Crystal, Space group, System, Theory, Calculated minimum vertical band gap [eV], observed
half-Heusler LiInSi, -, -, HSE06 hybrid DFT, 1.346, -
TiSi2C3, P3m1, +1.5% biaxial strain in the (0001) plane, GW (G₀W₀@PBE), 1.912, -
zincblende ZnO, -, "ε_biax = -3% in the (111) plane, all other strains zero", PBE+D3(BJ), 0.764, "unstrained ZnO (zinc blende, F-43m): band gap 3.27 eV"
ordered Sc0.5In0.5N, "P-4m2, tetragonal", uniaxial [001] strain of -1.2%, r2SCANh, 3.035, -
antifluorite Be2C, -, "+1.6% strain along the [111] axis, no transverse cell relaxation", rSCAN, 4.322, -
defect chalcopyrite CdAl2S4, -, -, DFT-LDA, 2.742, "band gap 4.2 eV (tetragonal, approximate)"
InAl2P2As, "I-4m2, tetragonal", -, HSE06 hybrid DFT, 2.535, -
RbN3, "P4/mmm, tetragonal", -1.5% equibiaxial strain in (100), PBEsol0, 5.665, -
NaCl-type CaS, -, "+2.4% strain along the [001] axis, no transverse cell relaxation", WC, 3.005, unstrained CaS (Fm-3m): smallest direct gap 5.3 eV
2H-CuInO2, "P63/mmc, hexagonal", at 2 GPa, HSE06 hybrid DFT, 2.720, -
Ca2PI, "R-3m, rhombohedral", -, HSE06@PBE, 2.775, -
B1 KH, -, -, LDA+SOC, 3.058, -
3C-SiC, -, -, DFT (PBE), 4.542, "smallest direct gap 6.0 eV (cubic, 300 K)"
rocksalt CsCl, "Fm-3m, cubic", -, GW (G₀W₀@PBE), 7.692, CsCl (Pm-3m): band gap 8.3 eV
ordered Ga0.75Al0.25P, "P-43m, cubic", -, HSE06@PBE, 2.299, -
NaCl-type BaO, -, at 3 GPa, r2SCAN meta-GGA, 2.243, "BaO (NaCl type, Fm-3m) at ambient pressure: smallest direct gap 3.98 eV (single crystal, 2 K, direct gap at X point)"